First-principles data

MnIn2SnO6 (R3), -1.5% biaxial strain in the (10-10) plane by r2SCAN-L -> magnetic moment per atom 0.50 Bohr magnetons per atom
TaVSi6C8 (Pm, no. 6), -3% uniaxial strain along [100] by LAK -> magnetic moment per atom 0.09 Bohr magnetons per atom
La2FeHgO6 (R3), R3 order with 43% unlike pairs by SOGGA11 (remark: doubtful) -> magnetic moment per atom 0.20 Bohr magnetons per atom
LiVS2 (lithium vanadium disulfide) (C2/m, no. 12) by LDA (VWN) -> magnetic moment per atom 0.00 Bohr magnetons per atom
UCo5Si3 (P4/mmm, no. 123), +2.25% biaxial strain in the (001) plane by r2SCAN-L -> magnetic moment per atom 0.76 Bohr magnetons per atom
Ba2MnO3 (P-3m1, no. 164), at 8 GPa by DFT-r2SCAN -> magnetic moment per atom 0.83 Bohr magnetons per atom
Fe2InSi (P4/mmm), spins alternating (110) planes by TM -> magnetic moment per atom 0.00 Bohr magnetons per atom
Fe2PtAl3 (P4/mmm), +2% uniaxial strain along [100], other dimensions held by HSEsol -> magnetic moment per atom 0.77 Bohr magnetons per atom
Co2Cu7 (P-31m) by DFT-PBEsol -> magnetic moment per atom 0.32 Bohr magnetons per atom
Ce4Pt3Au (Pmm2, no. 25) by LDA+SOC -> magnetic moment per atom 0.17 Bohr magnetons per atom
ErPSe4 (I41/amd, no. 141) by HISS -> magnetic moment per atom 0.50 Bohr magnetons per atom
Ta4VFe5 (P4/mmm, no. 123) by DFT-r2SCAN (remark: doubtful) -> magnetic moment per atom 0.48 Bohr magnetons per atom
CoNi3PtGe (P3m1, no. 156), on the lattice of CoNi3SiGe by DFT-r2SCAN -> magnetic moment per atom 0.45 Bohr magnetons per atom
CoPtF6 (P-31c) by SOGGA11 -> magnetic moment per atom 0.38 Bohr magnetons per atom
Ca2MgRhO6 (R-3, no. 148), -3.6% biaxial strain in the (0001) plane, other dimensions held by DFT-r2SCAN (remark: not the ground state) -> magnetic moment per atom 0.30 Bohr magnetons per atom
CrCo2PdN (P4/mmm, no. 123), +2.4% uniaxial strain along [001] by DFT-r2SCAN -> magnetic moment per atom 1.33 Bohr magnetons per atom